| Formula | Case | Method | Remark | Result |
|---|---|---|---|---|
| bilayer of WSiGeN4 (N-Ge-N-W-N-Si-N from the bottom) on WSiGeN4 (N-Si-N-W-N-Ge-N from the bottom) with its upper layer shifted 5/6 of the cell's long diagonal from AbBcBbA AcCbCcA stacking | sites lettered from the bottom, anions in capitals, AbBcBbA BaAcAaB is at 1/3 | r²SCAN+rVV10 | not checked against measurements | ΔE vs. AbBcBbA BaAcAaB stacking 66.40 meV per unit cell; van der Waals gap (distance between facing atomic planes) 3.167 Å |
| a bilayer of MoSiGeN4 (N-Ge-N-Mo-N-Si-N from the bottom) on MoSi2N4 with its upper layer shifted 5/6 of the cell's long diagonal from AbBcBbA AcCbCcA stacking | sites lettered from the bottom, anions in capitals, strained to a common lattice, AbBcBbA BaAcAaB is at 1/3 | r²SCAN+rVV10 | not checked against measurements | ΔE vs. AbBcBbA BaAcAaB stacking 62.28 meV per unit cell; van der Waals gap (distance between facing atomic planes) 3.216 Å; electrostatic potential difference (vacuum above minus vacuum below) 568.5 mV |